DFT-r2SCAN predicts that W replacing Si at the (211) twin in C11b-structured WSi2 (substituting for Si 2.0 Å from the boundary plane, one antisite atom per 0.85 nm²) (remark: not checked against measurements) has an impurity segregation energy with respect to a substitutional lattice site in bulk WSi2 (negative if bound) of -1.60 eV. DFT-r2SCAN predicts that P substituting for W at the coincidence interface of tetragonal WSi2(110) with Si-terminated 3C-SiC(111) (one solute atom per 0.71 nm², matched at 4:9 surface cells, rotated by 0.2°, SiC strained by -1.7% and -2.5%) (remark: not checked against measurements; an idealized interface, with no sites tried inside the SiC) has a ΔE_seg for the lowest-energy segregation site, bulk WSi2 substitutional reference (negative = attractive) of -3.38 eV. RPBE gives Mn on the W site at the coincidence interface between tetragonal WSi2(110) and Ti-terminated TiN(111) (one solute atom per 0.71 nm², matched at 4:9 surface cells, rotated by 0.2°, TiN strained by 1.2% and 0.4%) (remark: not checked against measurements; an idealized interface, with no sites tried inside the TiN) a ΔE_seg for the lowest-energy segregation site, bulk WSi2 substitutional reference (negative = attractive) of -0.72 eV. DFT-r2SCAN gives antimony on Si sites in the tetragonal WSi2(110) / Ta-terminated WC-type TaN(0001) coincidence interface (substituting on the most open Si site, one solute atom per 0.71 nm², matched at 4:9 surface cells, rotated by 0.2°, TaN strained by 3.1% and 2.3%) (remark: not checked against measurements; an idealized interface, with no sites tried inside the TaN) an impurity segregation energy with respect to a substitutional lattice site in bulk WSi2 (negative if bound) of -0.60 eV.